Compound  System  Functional  Remark  Result
clean Cu(111) versus β-Si3N4(0001) with surface densities of 6.0 nm⁻² OH and 6.0 nm⁻² NH  initial uptake of tetrakis(tert-butoxo)hafnium with no inhibitor, precursor at 10 Pa  transition-state theory on optB88-vdW//r2SCAN+rVV10 (no better than guessing on published processes)  r2SCAN+rVV10 missed its lab check on sticking probabilities; first steps on ideal surfaces, not a film's selectivity; the slab has a lower form; this approach missed its lab check on selectivity  log10 of the uptake rate on Cu(111) over that on hydroxylated Si3N4 (150 °C) -0.2
Si(100)-(2×1) with two H atoms per dimer, one at each end  S atom (in F2S; bonded to 2 F, and to 2 Si of the surface) of reacted SF4 (split into F2S (on Si) and 2 × F (on Si)), coverage 0.85 per nm²  r2SCAN ΔSCF on r2SCAN+rVV10 geometries  not checked against measurements; other products may be lower  initial-state part of the S 2p3/2 shift (relative to S bonded to 4 F in gaseous SF4) -4.49 eV
planar-constrained hexagonal h-Al0.75Sc0.25N with 16.7% of the cations replaced by Y  clamped to the wurtzite phase's (0001) plane at +3% biaxial strain, one quasi-random Al28Sc12Y8N48 cell  DFT-LDA  not checked against measurements  lattice constant a 3.435 Å; lattice constant c 4.433 Å
reaction AlH2F⁺(g) → AlHF(g) + H⁺(g)  -  ωB97M-V//ωB97X-D3(BJ)  not checked against measurements  dissociation energy at 0 K 6.05 eV
reaction IrCp(CO)2* → Ir(cyclo[CCHCHCHCH])(CO)2* + H* on Si-terminated IrSi(011) (axes b < a < c)  -  harmonic transition-state theory on r2SCAN+rVV10//rev-vdW-DF2  the same calculation in rev-vdW-DF2 missed its lab check on barriers  log10 of the forward rate constant in s⁻¹ (200 °C) 4.3; log10 of the forward rate constant in s⁻¹ (300 °C) 6.0; log10 of the forward rate constant in s⁻¹ (400 °C) 7.2; log10 of the backward rate constant in s⁻¹ (300 °C, per site at unit coverages) -0.5; log10 of the reaction probability per collision from the gas (300 °C) 0.0
an isolated pair of neutral Mg and Al atoms  lowest electronic state found, spin-unrestricted  scalar-relativistic r2SCAN  -  net number of unpaired spins (0.1 Å apart) 1; net number of unpaired spins (0.125 Å apart) 1; net number of unpaired spins (0.15 Å apart) 1; net number of unpaired spins (0.2 Å apart) 1; net number of unpaired spins (0.25 Å apart) 1; net number of unpaired spins (0.3 Å apart) 1
bare non-crystalline InGaZnO4  surface Zn atom (bonded to 2 O, and to Ru of the adsorbate; 0.9 Å below the adsorbate-free surface's top heavy atom) beside intact adsorbed Ru(EtCp)2, coverage 0.86 per nm²  r2SCAN on r2SCAN+rVV10 geometries  one small patch, and a learned potential made the glass; a bond of the surface opens  Bader charge of Zn (ground state) 1.08 e; Bader charge of Zn (with the core hole, counting its charge) 1.55 e
a free-standing (101) film of 5 cation layers cut from tetragonal (P42/nmc) ZrO2  indexed on a 3.6 × 3.6 × 5.2 Å cell, with 1 H2O taken up on each face per 45 Å² cell  r2SCAN+rVV10  not checked against measurements; sensitive to the arrangement of H  magnitude of the difference between its faces' vacuum levels 0.00 eV; change in ionisation energy from the bare film (from the bulk band edge, mean of both faces) -0.37 eV